DFT results

Crystal	Space group	Functional	Remark	E_form [eV/atom]
Na₂MgSn	#194	r²SCAN	doubtful: it includes the strain energy of another functional's geometry	-0.29
WMoGeSi₃	#99	PET-OMat-S (machine-learned potential)	-	-0.30